Computed values

r2SCAN on HSE06 geometries run on cubic diamond (carbon), substitutional Re dopant, charge +1, spin 1, about Td symmetry, nucleus: C with 3 C at 1.51 Å and 1 Re at 1.85 Å, 1.85 Å from the atom with the most spin, mean of 4 alike (remark: in a test radical the isotropic part was over 25% off the all-electron value) finished: isotropic ¹³C hyperfine coupling a = -14.0 MHz, axial ¹³C hyperfine coupling b (A∥ = a + 2b) = -0.12 MHz
PBEsol on HSE06 geometries run on sapphire (aluminium oxide), Zn-for-Al substitution complexed with a F-for-O substitution, charge +1, spin 1/2, about C1 symmetry, nucleus: O with 4 Al at 1.87 to 2.03 Å, 2.51 Å from the atom with the most spin finished: isotropic ¹⁷O hyperfine coupling a = -8.31 MHz, axial ¹⁷O hyperfine coupling b (A∥ = a + 2b) = -20.1 MHz, quadrupole coupling eQVzz/h of ¹⁷O = -1.03 MHz, net spin on the atom (in its Voronoi cell) = 0.125 electrons
LAK on r2SCAN geometries run on amorphous In-Zn mixed oxide with a molar In-to-Zn ratio of 1:5, Zn atom (bonded to 4 O at 1.92 to 2.00 Å) (the 2nd highest in coupling of 3 such), defect-free, quenched sample 6 (remark: such values missed their lab check; a learned potential made the glass) finished: quadrupole coupling C_Q of ⁶⁷Zn = -13.0 MHz
PBEsol on r2SCAN geometries run on Ti3SiC2 [P63/mmc], Sb migration by the vacancy mechanism, on Si's site, paired with a vacancy of Si (remark: the same calculation in r2SCAN missed its lab check; diffusion in real samples may be far faster) finished: activation energy of diffusion with equilibrium vacancies (against bulk Si) = 3.20 eV
rev-vdW-DF2//r2SCAN+rVV10 run on (0001) LaF₃ surface, ligand transfer F* + GaCl3 → Cl* + GaFCl2, which hands Cl to a top La atom (originally bonded to 9 F), 1.33 nm² cell (remark: r2SCAN+rVV10 missed its lab check on barriers; a higher saddle may lie on the way; a lower path may exist) finished: activation barrier (from the adsorbed state) = 1.11 eV, transition-state energy (relative to the separated reactants) = -0.30 eV, reverse barrier (from the adsorbed products) = 0.24 eV
r2SCAN on r2SCAN+rVV10 geometries run on OSG (SiCOH) with a Si-CH₂-Si to Si-O-Si ratio of 1:3 (Si₃₂C₁₆O₄₈H₃₂ cell), reaction Si-O + CH3OH → Si-OCH3 + H-O of one molecule with one Si-O bond, at one 1.62 Å bond picked as typical, with the attacked Si bonded to 4 O, and the leaving O to 2 Si at an angle of 128° to the bond (remark: barely checked against measurements; the glass is a bond-switching model; probably about 0.2 eV too low, to judge by coupled cluster on molecules) finished: transition-state energy (relative to the free gas and the empty glass) = 2.05 eV, activation barrier (from the molecule's lowest state beside the bond) = 2.29 eV
B2GP-PLYP-D3(BJ)//ωB97X-D3(BJ) run on the gas-phase dissociative ionization e⁻ + Co(vtms)(CO)2(NO) → Co(vtms)(CO)(NO) + CO⁺ + 2 e⁻, vtms: vinyltrimethylsilane (remark: not checked against measurements) finished: thermochemical threshold energy at 0 K = 15.32 eV
DFT (r2SCAN) run on rutile titania [#136], H interstitial complexed with a Ga-for-Ti substitution, charge 0 (remark: such values missed their lab check) finished: initial-state O 1s binding-energy shift from the perfect crystal (one atom 1.1 Å from the defect's centre) = 0.77 eV, initial-state O 1s binding-energy shift from the perfect crystal (one atom 1.7 Å from the defect's centre) = -0.07 eV, initial-state O 1s binding-energy shift from the perfect crystal (one atom 2.2 Å from the defect's centre) = -0.09 eV, initial-state O 1s binding-energy shift from the perfect crystal (one atom 2.4 Å from the defect's centre) = -0.13 eV, initial-state O 1s binding-energy shift from the perfect crystal (mean over 2 atoms 2.7 Å from the defect's centre) = -0.05 eV, initial-state O 1s binding-energy shift from the perfect crystal (one atom 2.8 Å from the defect's centre) = -0.06 eV
PBEsol on rescaled r2SCAN geometries run on niobium subnitride (Nb₂N) [#162], C at a vacancy trap on the Nb sublattice, C next to 5 Nb and 2 N (remark: not checked against measurements; the lowest interstitial has a host atom off its site, which may take a high barrier to reach; in the undisturbed crystal it would dissolve less, bind to vacancies more strongly and perhaps move faster; a site further from the vacancy may bind it more) finished: binding energy of interstitial C to the vacancy (positive if they attract, without zero-point energy) = -0.08 eV, binding energy of interstitial C to the vacancy (positive if they attract, with zero-point energy from r2SCAN) = -0.07 eV
RPBE on rescaled rev-vdW-DF2 geometries run on inward F diffusion at Rh(110), 1.6 F atoms/nm², from its most stable site up to 2.15 Å deep to that 2.15 to 4.3 Å deep (remark: not checked against measurements; a host atom moved far off its site) finished: overall barrier (without zero-point energy) = 1.24 eV
LC-ωPBE-D3(BJ)/SMD//B3LYP-D4 run on Hf–O bond cleavage in HfF₃-OHf(OH)₃ (a cluster model of HfO₂) by HF₂⁻ in aqueous solution, 3 further explicit waters, etchant at 1 mol/L, an alternative to the lowest path found, a path on which the metal first binds the new group (remark: this method missed its lab check; the metal has fewer neighbors than in many solids, so may react far more easily than its film; the metal may hold too few waters; ωB97M-V's barriers on metals are below measured ones; forms with a further bridge, which can be much lower, were left out) finished: Gibbs energy barrier at 25 °C (largest rise from the reactants or any minimum reached first) = 60.1 kJ/mol
optB88-vdW//rev-vdW-DF2 run on dissociation of adsorbed TaF into adsorbed Ta and F on the Si-terminated TaSi₂(10-12) surface precovered with 3.9 Cl per nm², 1.53 nm² cell (remark: the same calculation in rev-vdW-DF2 missed its lab check on clean surfaces' barriers; an adsorbed state may be short-lived) finished: reverse activation barrier from the separately adsorbed products = 0.17 eV
hybrid DFT (HSE06) run on hafnon (hafnium orthosilicate), Ti-for-Hf substitution complexed with a P-for-Si substitution, charge -2, spin 1/2, about C1 symmetry, nucleus: Hf with 8 O at 2.10 to 2.30 Å, 3.65 Å from the atom with the most spin (remark: hardly checked against measurements for such a metal; the isotropic part lacks core polarization) finished: isotropic ¹⁷⁷Hf hyperfine coupling a = 5.23 MHz, axial ¹⁷⁷Hf hyperfine coupling b (A∥ = a + 2b) = 0.37 MHz
r2SCAN + T-matrix and Boltzmann transport run on ZB indium(III) arsenide, Nb-for-In substitution, charge +1, 1 unpaired electron, no free-carrier scattering, 1e20 defects/cm³ (remark: this method missed its lab check on dopants that give free carriers; the defect's scattering is probably a little low; leaves out scattering by the defect's spin or reorientation; the host's gap nearly or wholly closes in this functional; sensitive to a small gap between the defect's levels) finished: lattice thermal conductivity at 300 K (with only the defect's force-constant change) = 15.2 W/(m K)
rev-vdW-DF2 run on the reaction CH2* → CH* + H* on Si/Ti-terminated Ti5Si3(0001) (remark: this method missed its lab check; the program warned about an electronic state) finished: activation barrier from the adsorbed reactant = 0.52 eV
LAK ΔSCF on r2SCAN geometries run on amorphous In-Zn mixed oxide with a molar In-to-Zn ratio of 1:2, Zn atom (neighbours O at 1.92, 1.94, 1.98 and 2.05 Å; nearest metal Zn at 2.96 Å; 3.49 Å from the defect) at interstitial H (charge +1; as a hydroxyl; nearest metals Zn at 2.5 Å, In at 2.6 Å, Zn at 2.6 Å, Zn at 2.6 Å and In at 3.0 Å) (remark: not checked against measurements; a learned potential made the glass; includes a lasting rearrangement of the glass; without the cell's charged background, about 0.2 eV higher per unit of positive charge) finished: core-level Zn 2p binding-energy shift (relative to its element's mean in the defect-free film) = -0.24 eV
hybrid DFT (HSE06) run on Al₂O₃ on the In-terminated (001) face of InP, added P atom (bonded to 2 O at 1.54 to 1.70 Å and 1 P at 2.36 Å; 0.4 Å into the InP from the interface) at P on In's site (charge 0; 0.4 Å into the InP from the interface) in a stack (remark: one small model of the interface; this charge may be bound only by the small cell) finished: intrinsic-atomic-orbital (IAO) charge of P (ground state) = 1.07 e
r2SCAN molecular dynamics run on originally bare wurtzite ZnO(10-10) on which O has been replaced by 2 Cl at 0.7 per nm², recoil ejection of ZnCl from the surface, kick along the outward normal to the group ZnCl as a whole with ligands that it shared with its neighbours, which has 2 Zn-O, 1 Zn-Cl and 1 Cl-Zn bonds to the surface and whose Zn lies 1.71 Å below the highest atom, 1.34 nm² cell at 0 K, one trajectory after a recoil of 7.225 eV, the departing fragment being the kicked atoms with any ligands that hung on them, less any that have broken away (remark: may be off, as the trajectory didn't conserve energy well) finished: force pulling the departing fragment back (at 202.6 fs) = 1.73 eV/Å, force pulling the departing fragment back (at 271.6 fs) = 0.82 eV/Å
LC-ωPBE-D3(BJ)/SMD//B3LYP-D4 run on reaction in which Br₂ in water oxidizes the cadmium–sulfur bond of the CdS model cluster Cd(OH)(H₂O)₂-SH, 3 further explicit waters, etchant at 1 mol/L, multistep oxidation (remark: this method missed its lab check; no saddle was found, so a constrained structure stands in for it; includes the metal's uptake of water; the metal may hold too few waters) finished: Gibbs energy of the first transition state relative to the separated reactants (S-Br forms, 25 °C) = 7.4 kJ/mol
rev-vdW-DF2 run on TMS-functionalized SiO₂(101) (α-cristobalite, 2.4 OTMS and 2.4 OH per nm²), band of the rock of CH3 bonded to Si (mixed with the antisymmetric Si-C stretch of CH3 bonded to Si; motion of the slab's own bonds; the 2nd highest in wavenumber of 3 such; 5 modes per cell) at the reacting site after the step O-H* + HfCl4 → O-HfCl3* + HCl, 1.6 nm² cell (remark: such values missed their lab check in r2SCAN+rVV10; one of several forms of this termination; the product may have lower forms; less sure, as it couples to atoms that were held) finished: harmonic wavenumber (intensity-weighted mean) = 780 cm-1
PBEsol on rescaled r2SCAN geometries run on Ru₂Si [#62], free-standing [001] nanowire (d = 0.58 nm), 15 atoms per repeat, as Ru10Si5 (remark: partly reconstructed from the ideal cut; functionals differ widely on its moments) finished: density of states at the Fermi level = 0.979 states/(eV atom)
hybrid DFT (HSE06) run on zircon (ZrSiO₄), Au-for-Zr substitution finished: emission width at 300 K (electron capture at charge -1) = 0.80 eV
PW6B95-D3(BJ)//ωB97X-D3(BJ) run on vapor-phase abstraction reaction of Al(CH₃)₃ with oxygen atoms producing Al(CH₂)(CH₃)₂ and OH finished: reaction enthalpy at 298 K = -17.0 kJ/mol
optB86b-vdW on r2SCAN geometries run on Ti₂CN [#141], Ti-vacancy-assisted migration of Ti-site Ir, an ordered alloy (remark: the same calculation in r2SCAN missed its lab check; diffusion in real samples may be far faster) finished: activation energy of diffusion with equilibrium vacancies (against bulk Ti) = 9.58 eV
TASK run on Al on Ga's site near the interface of amorphous SiO2 on β-Ga2O3(-201), 2.5 Å into the β-Ga2O3 from interface 1 (remark: one site in one model; shallow levels aren't counted) finished: stable charge across the gap of β-Ga2O3 = 0.00 e
DFT (r2SCAN) run on interfacial As dangling bond backed by three Ga, with H added, in HfO₂/GaAs(110), 1.1 Å into the GaAs from interface 2, the lower (110) face of GaAs against HfO2 (remark: one site in one model; one charge is only metastable; a lower structure may be missing; the passivant doesn't stay bonded at the defect; the defect moves or rebonds away from this site; its depth differs with its charge; the same calculation in HSE06 missed its lab check) finished: transition level above valence band of GaAs (0/-1) = 1.23 eV
hybrid DFT (HSE06) run on Ge₄SeS₃ [#2], Bi-for-S substitution, an ordered alloy, on the 2i site with 3 Ge neighbours at a mean 2.43 Å finished: distance from the Bi atom to its nearest neighbour, Ge (charge +1) = 2.75 Å, displacement of the Bi atom from the lattice site (charge +1) = 0.09 Å, distance from the Bi atom to its nearest neighbour, Ge (charge 0) = 2.74 Å, displacement of the Bi atom from the lattice site (charge 0) = 0.18 Å, distance from the Bi atom to its nearest neighbour, Ge (charge -1) = 2.74 Å, displacement of the Bi atom from the lattice site (charge -1) = 0.30 Å
PBE0-D3(BJ)//ωB97X-D3(BJ) (ωB97X-V for some structures) run on gas-phase ligand-exchange reaction RuCl₄ + Si₂H₆ → RuHCl₃ + SiH₃SiH₂Cl (remark: not checked against measurements; a ground state's spin is unsure; a lower saddle may exist) finished: activation enthalpy at 298 K (from separated reactants, singlet path) = 43.9 kJ/mol
r2SCAN+rVV10 run on a-Si:H (10% H, H₁₂Si₁₀₈ cell), reaction Si-Si + CH3OH → Si-OCH3 + H-Si of one molecule with one Si-Si bond, at one 2.29 Å bond picked as typical, with the attacked Si bonded to 2 H and 2 Si, and the leaving Si to 4 Si at angles of 101°, 103° and 132° to the bond (remark: barely checked against measurements; a learned potential made the glass; other bonds change too; probably about 0.2 eV too low, to judge by coupled cluster on molecules; the highest of 2 saddles; the attacked bond doesn't fully break; a higher saddle may lie on the way) finished: activation barrier (from the molecule's lowest state beside the bond) = 1.73 eV
hybrid DFT (HSE06) run on monoclinic hafnium dioxide, Nb-for-Hf substitution complexed with an In-for-Hf substitution, charge -1, spin 1/2, about C1 symmetry, nucleus: Hf with 7 O at 2.04 to 2.24 Å, 4.05 Å from the atom with the most spin (remark: hardly checked against measurements for such a metal; the isotropic part lacks core polarization) finished: isotropic ¹⁷⁷Hf hyperfine coupling a = 4.79 MHz, axial ¹⁷⁷Hf hyperfine coupling b (A∥ = a + 2b) = 0.49 MHz
optB88-vdW//rev-vdW-DF2 run on C atom adsorbed on Ir(111) at an O precoverage of 5.8 nm⁻², 1.03 nm² cell (remark: the same calculation in rev-vdW-DF2 missed its lab check on clean surfaces) finished: formation energy (against CH4(g) and H2(g)) = 1.98 eV, change in adsorption energy from the clean surface (positive if weaker) = 0.52 eV
r2SCAN ΔSCF on r2SCAN+rVV10 geometries run on bare Ge(100), with buckled dimers (p(2×2)), surface Ge atom (bonded to 3 Ge, and to N of the adsorbate; 0.6 Å below the adsorbate-free surface's top heavy atom) beside the adsorbed product of the step Ta(NMe2)5 → Ta(NMe2)4* + NMe2*, coverage 0.78 per nm² (remark: its lab check passed, but had no case like this; a 3p hole stands in for the 3d one; the product may have lower forms) finished: core-level Ge 3d5/2 binding energy (from the vacuum level of the adsorbate-free surface, calibrated to one measured line) = 34.39 eV, core-level Ge 3d5/2 binding-energy shift (relative to the substrate's own line) = 0.59 eV, initial-state part of the Ge 3d5/2 shift (relative to the substrate's own line) = 0.49 eV, final-state (screening) part of the Ge 3d5/2 shift (relative to the substrate's own line) = 0.10 eV